Q: What does LDA give for Y₂SSe₂ (C2/m)?
A: The atomic volume is 26 A^3/atom.